Computed values

Compound	Space group	System	Theory	Remark	Result
InGaZnO4	P2/m	vacancy of Zn, Ga and Zn ordered in rows, charge +1, spin 1/2, about C1 symmetry	r2SCAN on HSE06 geometries	the state is in doubt	total spin population on the Ga atoms 0.00 electrons; total spin population on the In atoms 0.01 electrons; total spin population on the O atoms 0.98 electrons; total spin population on the Zn atoms 0.02 electrons
GaN (gallium nitride)	-	V_{Ga}–Si_{Ga} pair, charge 0, spin 1, about C1 symmetry	DD-PBE0 on HSE06 geometries	the ground state is unsure	total spin population on the Ga atoms -0.02 electrons; total spin population on the N atoms 2.02 electrons; total spin population on the Si atoms 0.00 electrons